First-principles data

When Ag substituting for Zn in TiFe4Zn (space group F-43m) (1 in 4) is calculated with BEEF-vdW (remark: doubtful), the electronic density of states near the Fermi level (within about 0.4 eV) is 0.903 states/eV per atom, the spin polarisation in the vicinity of the Fermi level is -20.00 %, the M_tot per cell is 25.68 μB and the largest on-site spin moment is 1.938 μB.

We ran vdW-DF3-opt2 on TiB2 (space group P-3m1) and found that its electronic density of states near the Fermi level (within about 0.4 eV) is 0.139 states/eV per atom.

We ran PBEsol on Ca substituting for La in LaPdP (space group P63/mmc) (1 in 8) (remark: doubtful) and found that its electronic density of states near the Fermi level (within about 0.4 eV) is 0.240 states/eV per atom.

When tellurium substituting for sulfur (site 3 of 3) in enargite-type Cu3SbS4 (1/16 substitution) is calculated with r²SCAN+D4+SOC, the electronic density of states near the Fermi level (within about 0.4 eV) is 0.235 states/eV per atom.

We ran r²SCAN+SOC on a neutral missing tungsten atom (site 3 of 3) in TaW5 (space group C2/m) (36-atom host supercell) and found that its electronic density of states near the Fermi level (within about 0.4 eV) is 0.445 states/eV per atom.

We ran PBEsol on Mn5FePt2Ni8 (space group P-1) and found that its electronic density of states near the Fermi level (within about 0.4 eV) is 1.211 states/eV per atom, its spin polarisation in the vicinity of the Fermi level is 13.26 %, its largest on-site spin moment is 3.245 μB and its ΔE_mix vs. C2/m Fe3PtNi4 and C2/m Mn3PtNi4 is 5.714 meV/atom.

We ran PBEsol on In2GaBSb4 (space group Pmm2) and found that its electronic density of states near the Fermi level (within about 0.4 eV) is 0.098 states/eV per atom.

When chlorine substituting for oxygen (site 2 of 3) in BaNbP2O8 (space group C2/m) (1/24 substitution) is calculated with PBEsol (remark: doubtful: the average over energy may be far from the value at the Fermi level itself, and can even change the other way), the electronic density of states near the Fermi level (within about 0.4 eV) is 0.511 states/eV per atom.

When a neutral missing vanadium atom in Zr2V3Al (space group R-3m) (24-atom host supercell) is calculated with LAK, the electronic density of states near the Fermi level (within about 0.4 eV) is 1.237 states/eV per atom.

When sodium substituting for titanium in L10 TiAl (1/16 substitution) is calculated with optB88-vdW, the electronic density of states near the Fermi level (within about 0.4 eV) is 0.876 states/eV per atom.

We ran r2SCAN on YHfPt6 (space group P4/mmm) and found that its electronic density of states near the Fermi level (within about 0.4 eV) is 0.490 states/eV per atom.

When Ag5In3 (space group P3m1) is calculated with r2SCAN, the electronic density of states near the Fermi level (within about 0.4 eV) is 0.316 states/eV per atom.